Computed values

* α-cristobalite SiO2(101) with 4.9 ≡Si-OH per nm² (one OH per surface Si bearing it), etch step (*O)3Si(OH) + H2O(g) + H2O(g) → (*O)2Si(OH)2 + *OH + H2O(g) (H2O breaking the Si-O back bond, with a second H2O as the proton's relay), 1.63 nm² supercell: transition-state theory on rev-vdW-DF2//r²SCAN+rVV10 (remark: r2SCAN+rVV10 missed its lab check on barriers; a higher saddle may lie on the way; the products lie above the transition state) log10(k/s⁻¹) from the adsorbed state at 25 °C -14.3, log10(k/s⁻¹) from the adsorbed state at 250 °C -3.0, log10(k/s⁻¹) from the adsorbed state at 600 °C 3.1
* indium gallium oxide (amorphous, 1 In per 1 Ga), Ga atom (neighbours O at 1.89, 1.90, 1.92 and 2.05 Å; H at 1.71 Å; nearest metal Ga at 3.09 Å; 1.71 Å from the defect) at interstitial H (charge -1; as H on metal; nearest metals Ga at 1.7 Å, In at 2.0 Å, Ga at 3.3 Å, In at 3.3 Å and In at 3.4 Å): r2SCAN (remark: such values missed their lab check; a learned potential made the glass; usually not the lowest form at this charge) quadrupole interaction constant C_Q of the ⁷¹Ga nucleus 17.8 MHz, quadrupolar asymmetry parameter ηQ 0.62
* ZnInGaO4 (R3m), Ta on Ga's site: DD-RSH-CAM shortest Ta–O separation, defect charge +2 1.88 Å, off-centre displacement of the Ta atom at charge +2 0.01 Å
* bare β-Si3N4 (0001) surface, Al atom (bonded to 3 N of the surface) of reacted AlMe3 (split into Al (on N) and 3 × CH3 (on Si)), surface concentration Γ = 0.67 nm⁻²: r²SCAN+rVV10 (remark: the surface is metastable, as it has a lower form; other products may be lower) Al–N(surf) bond length 1.87 Å, perpendicular height above the outermost heavy atom of the adsorbate-free substrate -0.4 Å